Calculated properties

| Compound | Space group | Functional | Bulk elastic modulus [GPa] |
|---|---|---|---|
| TiAlB4 | Immm | r2SCAN | 225 |
| Zr2V3Mo | R-3m | r2SCAN | 140 |
| sodium titanium oxide (Na4Ti5O12) | C2/m, no. 12 | r2SCAN | 92 |
| barium palladium arsenide (BaPdAs) | P213, no. 198 | r²SCAN+rVV10 | 68 |
| DyNi3Al9 intermetallic | R32, no. 155 | r2SCAN | 114 |
| C4H12CoN2O6S2 | P21/c, no. 14 | r²SCAN+rVV10 | 23 |
| Cs5S2F | C2/c, no. 15 | r²SCAN+rVV10 | 17 |
| V2MoSi6 | C222 | r2SCAN | 197 |
| TiV3C2P2 | P3m1, no. 156 | r2SCAN | 226 |
| calcium zirconium nitride (CaZr4N5) | Immm, no. 71 | r2SCAN | 230 |
| CaPdCuSi2 | I-4m2 | r2SCAN | 109 |
| Ba6IrIn2 intermetallic | P21/c, no. 14 | r2SCAN | 15 |